- Cu₃Al (space group Pmmn, no. 59), Cu diffusing interstitially, path: the easiest: r2SCAN on a learned potential's paths migration barrier 0.06 eV